Simulation summary

HISS predicts that Ni on Ti's site in tetragonal SrTiO3 (I4/mcm) (net spin 0 μB at charge 0 and 1 μB at charge -1) (remark: one charge is never the lowest (negative U); the carrier changes its orbital on the way; depends on the cell's size; may include a distortion of the host itself; from an extrapolated curve; such barriers missed their lab check, and real ones can be far lower) has a classical thermal barrier for electron capture from the 1D configuration-coordinate model, starting charge state 0 of 0.53 eV.